According to r2SCAN, tetragonal FrCsKNbO₄ (I4̄, tetragonal) (remark: doubtful: the cell and its end members may not have kept one structure) has an excess enthalpy over a mechanical mixture of I4̄2m FrK₂NbO₄ and I4̄2m FrCs₂NbO₄ of -0.260 meV per atom.